[r2SCAN+rVV10] bare Co(0001), surface Co atom (bonded to 9 Co, and to O of the adsorbate; 0.2 Å above the adsorbate-free surface's top heavy atom; one of 6 alike) beside reacted MeSO3H (split into CH3O2S (on Co) and OH (on Co)), coverage 1.19 per nm² (remark: other products may be lower): smallest bonded Co–Co distance = 2.46 Å, longest Co–Co bond length = 2.52 Å, Co–O bond length to the adsorbate = 2.19 Å